Calculated properties

Compound  Symmetry  Theory  Lowest optical phonon at the zone centre (negative if imaginary) [cm⁻¹]
KRbLiVTe₄  I4̄, No. 82  r2SCAN  16.82